{"compound": "theta-alumina", "system": "Hf-on-Al substitution, on Al bonded to 6 O at 1.93 Å on average, magnetization 1 μB per cell at charge 0 and 0 μB per cell at charge -1", "method": "DD-r2SCAN", "remark": "such values missed their lab check", "vertical photoionization energy (electron release from charge -1) [eV]": 3.26, "vertical emission energy if radiative (hole capture at charge -1) [eV]": 5.39}
{"compound": "OH-terminated amorphous InGaZnO4 (6.9 OH nm⁻²)", "system": "band of the bend of OH bonded to Ga and In (the 2nd highest in wavenumber of 4 such; one mode per cell) at the reacting site before the step O-H* + MoO2Cl2 → O-MoO2Cl* + HCl, supercell cross-section 1.2 nm²", "method": "rev-vdW-DF2", "remark": "not checked against measurements; one small patch, and a learned potential made the glass", "infrared intensity (per cell, field normal to the surface) [km/mol]": 6.6}
{"compound": "zircon-type hafnium silicate", "system": "Pd interstitial", "method": "G₀W₀@r2SCAN + r2SCAN relaxation energies", "remark": "a lower state may be missing; less sure for a partly filled d or f shell; the host's gap may be too narrow; not converged with the cell's size; not checked against measurements", "transition level above valence band (+2/+1) [eV]": 2.53, "transition level above valence band (+1/0) [eV]": 3.87, "transition level above valence band (0/-2) [eV]": 6.09}
{"compound": "reaction cyclo[C(CH3)(SiI3)CHCHCHCH]* → (MeCp)* + SiI3* on Sc/Si-terminated ScSi(010) (axes c < a < b)", "method": "harmonic transition-state theory on RPBE//rev-vdW-DF2", "remark": "it probably has a faster way to split; only an estimate, as no saddle converged; a reactant or product has no intact minimum", "log10 of the backward rate constant in s⁻¹ (300 °C, per site at unit coverages)": -13.9}
{"compound": "V at the Σ7 (21-30)[0001] symmetric tilt grain boundary in hcp Ru", "system": "one solute atom per 0.61 nm²", "method": "DFT-PBEsol", "remark": "only its sign in r2SCAN was checked against measurements; the host has moments that may be an artifact", "Rice-Wang change in the work of separation per solute atom (negative if embrittling) (solute at its most stable site on either fracture surface) [eV]": -0.12}
{"compound": "Zn on the Ru site at the Σ3 (111)[1-10] symmetric tilt grain boundary of CsCl-type RuAl", "system": "GB solute coverage = 1.62 atoms nm⁻²", "method": "RPBE", "remark": "not checked against measurements", "segregation energy from the same sort of site in bulk RuAl (negative if bound) (most stable site) [eV]": -0.12}
{"compound": "rutile GeO2", "space_group": "P42/mnm", "system": "Ga on Ge's site next to a vacancy of O, charge -1, atom: Ge with 5 O at 1.91 to 1.95 Å, 1.8 Å from the defect", "method": "DFT (r2SCAN)", "remark": "the vacancy's electrons may be shared out unevenly", "Bader charge of Ge (ground state) [e]": 1.97, "change in the Bader charge of Ge (from the perfect crystal) [e]": -0.61}
{"compound": "wurtzite-structure GaN containing 8.33 at.% lithium and 16.7 at.% silicon relative to total cations", "system": "zero external stress, single Ga36Si8Li4N48 SQS cell, lowest-lying free (unconstrained) switching path found, 48-f.u. cell", "method": "DFT (r2SCAN)", "remark": "not checked against measurements", "switching barrier [meV per formula unit]": 118.1}